First-principles data

With r²SCAN, we obtain for tetragonal La$_4$Ni$_3$Al$_{16}$ (P4/mmm) a C$_{abs}$/V of a small sphere in water (400–700 nm) of 11 μm²/μm³ and a C$_{abs}$/V of a small sphere in water (700–1350 nm) of 4.1 μm²/μm³.